[TASK] S (sulfur) (space group Cmme): reciprocal of the direction-averaged inverse hole effective mass = 0.896 m₀
[HSE] Ta2W2Cu (space group I4/mmm): lowest q = 0 optical phonon frequency ν_opt (minus sign if imaginary) = 99.98 cm^-1